DFT results

Task: estimate the r²SCAN result for tetragonal SrNiPdSn<sub>2</sub> (I-4m2, no. 119).
Answer: volume 22.8 Å³ per atom

Task: estimate the r²SCAN result for orthorhombic La<sub>3</sub>Zn<sub>8</sub> (Immm, no. 71).
Answer: volume 21.7 Å³ per atom

Task: estimate the r²SCAN result for tetragonal VNiRhPd (I-4m2, no. 119).
Answer: volume 13.0 Å³ per atom

Task: estimate the r²SCAN result for NbMnRh2 (Pmmn).
Answer: volume 14.8 Å³ per atom

Q: What does r²SCAN give for cubic CaLaIn<sub>4</sub> (F-43m, no. 216)?
A: The volume is 27.1 Å³ per atom.

Task: estimate the r²SCAN result for orthorhombic La<sub>2</sub>Ni<sub>2</sub>Zn (Cmmm, no. 65).
Answer: volume 21.4 Å³ per atom

Q: What does r²SCAN give for monoclinic Y<sub>4</sub>Sc<sub>2</sub>C<sub>3</sub>S<sub>3</sub> (C2/c, no. 15)?
A: The volume is 17.9 Å³ per atom.

Q: What does r²SCAN give for Hf5ZrC4 (C2/m)?
A: The volume is 15.0 Å³ per atom.

Task: estimate the r²SCAN+rVV10 result for triclinic C<sub>17</sub>H<sub>15</sub>N<sub>3</sub>O<sub>4</sub>S (P-1, no. 2).
Answer: volume 9.5 Å³ per atom

Q: What does r²SCAN give for CaLa2Ag9 (R-3m)?
A: The volume is 21.8 Å³ per atom.

Q: What does r²SCAN give for C₂NaO₆Pu (Pmc2₁, #26)?
A: The volume is 11.6 Å³ per atom.

Q: What does r²SCAN+rVV10 give for orthorhombic Pb<sub>2</sub>MgSnS<sub>5</sub> (Cmc2<sub>1</sub>, no. 36)?
A: The volume is 23.8 Å³ per atom.

Q: What does r²SCAN+rVV10 give for K3NpCl7 (Cm)?
A: The volume is 31.3 Å³ per atom.

Q: What does r²SCAN+rVV10 give for monoclinic AgBiAuSe<sub>3</sub> (P2<sub>1</sub>/m, no. 11)?
A: The volume is 24.4 Å³ per atom.

Q: What does r²SCAN give for NdAg2Ge2 (I4/mmm)?
A: The volume is 20.3 Å³ per atom.

Task: estimate the r²SCAN result for tetragonal Fe<sub>14</sub>AlSi (P4/mmm, no. 123).
Answer: volume 11.7 Å³ per atom

Q: What does r²SCAN give for cubic ZnF<sub>3</sub> (Pm-3m, no. 221)?
A: The volume is 13.7 Å³ per atom.

Q: What does r²SCAN give for monoclinic La<sub>3</sub>Fe<sub>2</sub>Sn<sub>4</sub> (C2/m, no. 12)?
A: The volume is 26.5 Å³ per atom.

Task: estimate the r²SCAN result for tetragonal HfNi<sub>5</sub>Si (P4/mmm, no. 123).
Answer: volume 12.4 Å³ per atom

Task: estimate the r²SCAN result for KGdCuO3 (C2/m).
Answer: volume 14.4 Å³ per atom

Task: estimate the r²SCAN result for orthorhombic Ca<sub>6</sub>In<sub>5</sub>Ge (Cmmm, no. 65).
Answer: volume 27.4 Å³ per atom

Task: estimate the r²SCAN result for orthorhombic FrSF<sub>5</sub> (Pnma, no. 62).
Answer: volume 19.9 Å³ per atom

Q: What does r²SCAN give for orthorhombic Cr<sub>2</sub>FeIr (Immm, no. 71)?
A: The volume is 13.3 Å³ per atom.

Task: estimate the r²SCAN result for monoclinic Pb<sub>4</sub>ZnTiNb<sub>2</sub>O<sub>12</sub> (Pm, no. 6).
Answer: volume 13.6 Å³ per atom